Calculated properties

crystal, symmetry, case, method, remark, result
Ra2HfTiO6, #225, -, "G0W0 from r2SCAN, with spin-orbit coupling where it matters, averaged at 300 K, over all directions", -, ⟨m_h*⟩ (G₀W₀) 1.55 mₑ
ordered Ge0.25Si0.75, #160, -, DFT (PBEsol), -, PBEsol high-frequency refractive index n_∞ 3.75; minimum phonon energy ħω at q = k_CBM − k_VBM 10.5 meV
ZnIn2GeN4, I-4, "temperature: 300, grain: 20", Boltzmann equation in r2SCAN+rVV10, -, "average lattice thermal conductivity at 300 K from the Boltzmann transport equation with r2SCAN 41.04 W m⁻¹ K⁻¹; lattice thermal conductivity along the least conductive direction at 300 K (BTE, r2SCAN) 38.53 W m⁻¹ K⁻¹; r2SCAN Boltzmann-transport lattice thermal conductivity anisotropy (highest/lowest direction) at 300 K 1.10; r2SCAN Boltzmann-equation mean phonon linewidth relative to frequency at 300 K 0.37 %; relative coherence contribution to the lattice thermal conductivity at 300 K (BTE, r2SCAN) 0.18 %; r²SCAN+rVV10 κ_l,avg at T = 300 K and grain size d = 20 nm 6 W m⁻¹ K⁻¹"
Lu2MoO6, #13, temperature: 300, "Boltzmann equation in PET-MAD, on a structure that the potential relaxed and DFT didn't", -, "direction-averaged lattice thermal conductivity at 300 K from the phonon BTE with a machine-learning interatomic potential 3.39 W m⁻¹ K⁻¹; lattice thermal conductivity along the most conductive direction at 300 K from the Boltzmann transport equation with a machine-learned potential 3.63 W m⁻¹ K⁻¹; phonon thermal conductivity κ_ph in the direction where it is lowest, from the Boltzmann equation with an ML potential at 300 K 3.02 W m⁻¹ K⁻¹; max/min LTC anisotropy at 300 K (MLIP-BTE) 1.20; κ_L,avg (300 K, isotopically pure, BTE, MLIP) 3.40 W m⁻¹ K⁻¹; average phonon broadening relative to mode frequency at 300 K from the BTE with a machine-learning force field 2.36 %"
K2GdScS4, P2/m, -, r2SCAN meta-GGA, the magnetic order is undecided, maximum local magnetic moment 6.96 μ_B; saturation magnetization 0.41 T; energetic preference for ferromagnetism over the lowest-lying alternative ordering -1 meV per magnetic atom
Ag3Au3In, Cm, -, r2SCAN meta-GGA, -, "electrical resistivity due to phonon scattering at 300 K in the direction of highest conductivity, calculated with r²SCAN 5.37 μΩ-cm; r2SCAN electrical resistivity anisotropy ratio (max/min) 1.36; r2SCAN electron-phonon resistivity at 77 K in the Ziman approximation 1.37 μΩ-cm; phonon-limited temperature coefficient of resistivity α (r2SCAN, 300 K) 0.341 % per K; r2SCAN Drude scattering time τ at 300 K 13.9 fs; unscreened plasma frequency ω_p from the r²SCAN functional 7.55 eV"
RhCuSi, Pnma, (210) surface, r2SCAN meta-GGA, -, specific surface energy 1.55 J m-2
Mg2HgSe3, #9, -, r2SCAN+rVV10, -, mean atomic volume 26.9 Å³ per atom
Cs2Cd5SnSe8, #111, -, r2SCAN+rVV10, -, mean atomic volume 30.8 Å³ per atom
LiTl2MoF6, #225, -, r2SCAN+U, -, bulk modulus B 52 GPa
SrPbSe2, I41/amd, carriers: both, "HSE06 with spin-orbit coupling where it matters, averaged at 300 K", -, average hole effective mass (HSE06) 0.29 mₑ
La2YMg2, #139, -, r2SCAN meta-GGA, -, computed energy gap 0.00 eV
Li2MgNb4O8, #10, -, GLLB-SC, -, computed GLLB-SC direct–fundamental gap difference 0.00 eV
Nb2MoSe, #133, -, r2SCAN meta-GGA, -, mean atomic volume 16.7 Å³ per atom
Pt6SbS11, #10, temperature: 300, Boltzmann equation in r2SCAN, -, "average lattice thermal conductivity at 300 K from the Boltzmann transport equation with r2SCAN 30.49 W m⁻¹ K⁻¹; κ_lat along the lowest-conductivity axis (T = 300 K, r²SCAN) 1.47 W m⁻¹ K⁻¹; ratio of the largest to the smallest principal lattice thermal conductivity at 300 K calculated with r2SCAN 44.0; r2SCAN average phonon linewidth-to-frequency ratio at 300 K 0.3 %; relative coherence contribution to the lattice thermal conductivity at 300 K (BTE, r2SCAN) 0.56 %"
Gd3RuN4, #47, -, r2SCAN meta-GGA, -, ρ_calc 9.25 g/cm^3; energy relative to the most stable decomposition products 20 meV atom⁻¹; atomization energy per atom 6.00 eV/atom; D(E_F) 0.30 per eV per atom